DFT results

formula, symmetry, case, functional, lowest optical phonon frequency at Γ (imaginary shown as negative) [cm^-1]
cubic RbCdF3, Pm-3m, on the lattice of KCdF3, PET-MAD-S 1.6 (machine-learned potential), 72.79